Simulation summary

bare tungsten(110), pentakis(dimethylamido)tantalum adsorbed on a full inhibitor layer of aniline (bound by aniline → C6H6N* + ½ H2; 2.7 per nm²), less one molecule per cell,, A = 1.48 nm², P = 10 Pa | transition-state theory on r2SCAN+rVV10 (remark: not checked against measurements; with estimated vibrations) | log10 θeq of the intact molecule at 250 °C, neglecting reactions -5.8
amorphous WO3 with 4.1 OH per nm² (a model of tungsten's native oxide), carrying the product of MoF6 → MoF5* + F*, H2 adsorbed, A = 1.46 nm², P = 10 Pa | transition-state theory on optB88-vdW//r2SCAN+rVV10 (remark: not checked against measurements; one patch of a glass that a learned potential made; the precursor's own reaction is doubtful) | log10 θeq of the intact molecule at 250 °C, neglecting reactions -7.7
bare Ru(0001), tetrakis(dimethylamido)hafnium adsorbed on a full inhibitor layer of 1-octanethiol (bound by OctSH → C8H17S* + ½ H2; 5.7 per nm²), less one molecule per cell,, 1.57 nm² cell, gas at 10 Pa | transition-state theory on optB88-vdW//r2SCAN+rVV10 (remark: not checked against measurements; the reference layer relaxed to a lower form; with estimated vibrations) | log10 θeq of the intact molecule at 250 °C, neglecting reactions -8.0
clean (100) surface of TiN, tricarbonyl(trimethylenemethane)ruthenium adsorbed on a full inhibitor layer of 1,2-ethanedithiol (bound by ethanedithiol → C2H5S2* + ½ H2; 3.4 per nm²), less one molecule per cell,, A = 1.78 nm², P = 10 Pa | transition-state theory on r2SCAN+rVV10 (remark: not checked against measurements; the reference layer relaxed to a lower form; with estimated vibrations) | log10 θeq of the intact molecule at 250 °C, neglecting reactions -6.4
bare copper(111), bis(2,4-dimethylpentadienyl)ruthenium adsorbed on a full inhibitor layer of butanethiol (bound by BuSH → C4H9S* + ½ H2; 6.1 per nm²), A = 1.48 nm², P = 10 Pa | transition-state theory on r2SCAN+rVV10 (remark: not checked against measurements; with estimated vibrations) | log10 θeq of the intact molecule at 250 °C, neglecting reactions -11.9
amorphous SiO2 with 4.1×10¹⁴ OH/cm², tricarbonyl(trimethylenemethane)ruthenium adsorbed on a full inhibitor layer of benzoic acid (bound by PhCOOH + OH* → C7H5O2* + H2O; 3.4 per nm²), less one molecule per cell,, A = 1.45 nm², P = 10 Pa | transition-state theory on HSE06-D3(BJ)//r2SCAN+rVV10 (remark: not checked against measurements; one patch of a glass that a learned potential made; the slab has a lower form; with estimated vibrations) | log10 θeq of the intact molecule at 250 °C, neglecting reactions -6.1
NiSi(010) (bare, space group Pnma, shortest axis b), tetrakis(ethylmethylamido)hafnium adsorbed, A = 2.26 nm², P = 10 Pa | transition-state theory on optB88-vdW//r2SCAN+rVV10 (remark: not checked against measurements; the slab has a lower form) | log10 θeq of the intact molecule at 250 °C, neglecting reactions 0.0
bare Mo(110), (tert-butylimido)tris(dimethylamido)tantalum adsorbed on a full inhibitor layer of butanethiol (bound by BuSH → C4H9S* + ½ H2; 5.9 per nm²), less one molecule per cell,, 1.54 nm² cell, gas at 10 Pa | transition-state theory on optB88-vdW//r2SCAN+rVV10 (remark: not checked against measurements; its electronic state is in doubt; with estimated vibrations) | log10 θeq of the intact molecule at 250 °C, neglecting reactions -7.4
amorphous HfO2 with 6.7×10¹⁴ OH/cm², HfI4 adsorbed on a full inhibitor layer of bis(dimethylamino)dimethylsilane (bound by SiMe2(NMe2)2 + H* → SiC4H12N* + C2H7N; 1.7 per nm²), less one molecule per cell,, A = 1.19 nm², P = 10 Pa | transition-state theory on r2SCAN+rVV10 (remark: not checked against measurements; one patch of a glass that a learned potential made; with estimated vibrations) | log10 θeq of the intact molecule at 250 °C, neglecting reactions -2.0
a-Si3N4 with 4.3 NH2/nm² and 4.3 NH/nm², MoO2Cl2 adsorbed on a full inhibitor layer of octylphosphonic acid (bound by OctPO3H2 + NH2* → PC8H18O3* + NH3; 4.3 per nm²), A = 1.16 nm², P = 10 Pa | transition-state theory on rev-vdW-DF2//r2SCAN+rVV10 (remark: not checked against measurements; one patch of a glass that a learned potential made; the slab has a lower form; with estimated vibrations) | log10 θeq of the intact molecule at 400 °C, neglecting reactions -11.2
copper native-oxide model Cu2O(100) (5.6 bridging OH nm⁻²) with the O-MoO2Br* formed by O-H* + MoO2Br2 → O-MoO2Br* + HBr, H2 adsorbed, A = 1.43 nm², P = 10 Pa | transition-state theory on optB88-vdW//r2SCAN+rVV10 (remark: not checked against measurements) | log10 θeq of the intact molecule at 250 °C, neglecting reactions -6.9
amorphous Al2O3 with 7.2×10¹⁴ OH/cm², Mo(CO)6 adsorbed on a full inhibitor layer of octylphosphonic acid (bound by OctPO3H2 → OctPO3H2*; 4.5 per nm²), less one molecule per cell,, A = 1.11 nm², P = 10 Pa | transition-state theory on r2SCAN+rVV10 (remark: not checked against measurements; one patch of a glass that a learned potential made; the reference layer relaxed to a lower form; the slab has a lower form; with estimated vibrations) | log10 θeq of the intact molecule at 250 °C, neglecting reactions -7.5
H-terminated Si0.5Ge0.5(100)-(2×1) (one H per dimer atom), (tert-butyl)phosphine adsorbed, A = 1.22 nm², P = 10 Pa | transition-state theory on r2SCAN+rVV10 (remark: not checked against measurements; one random arrangement of the alloy) | log10 θeq of the intact molecule at 250 °C, neglecting reactions -9.4
amorphous TiO2 with 4.1 OH per nm², carrying the product of O-H* + Ru(acac)3 → O-Ru(acac)2* + Hacac, H2 adsorbed, A = 1.46 nm², P = 10 Pa | transition-state theory on optB88-vdW//r2SCAN+rVV10 (remark: not checked against measurements; one patch of a glass that a learned potential made; the precursor's own reaction is doubtful) | log10 θeq of the intact molecule at 250 °C, neglecting reactions -8.4
Si(100) (2×1) reconstructed surface with every dimer atom capped by one Cl, bis(cyclopentadienyl)ruthenium adsorbed, A = 1.18 nm², P = 10 Pa | transition-state theory on r2SCAN+rVV10 (remark: not checked against measurements) | log10 θeq of the intact molecule at 250 °C, neglecting reactions -7.8
bare C54-TiSi2(001), H2O adsorbed on a full inhibitor layer of butylphosphonic acid (bound by BuPO3H2 → PC4H10O3* + H*; 3.8 per nm²), 1.57 nm² cell, gas at 10 Pa | transition-state theory on optB88-vdW//r2SCAN+rVV10 (remark: r2SCAN+rVV10 missed its lab check on layers' densities and losses; includes a rearrangement of the surface; the slab has a lower form) | log10 θeq of the intact molecule at 250 °C, neglecting reactions -5.7
clean (100) surface of TiC, tricarbonyl(trimethylenemethane)ruthenium adsorbed on a full inhibitor layer of butanethiol (bound by BuSH → C4H9S* + H*; 2.5 per nm²), A = 1.21 nm², P = 10 Pa | transition-state theory on r2SCAN+rVV10 (remark: not checked against measurements; with estimated vibrations) | log10 θeq of the intact molecule at 250 °C, neglecting reactions -8.4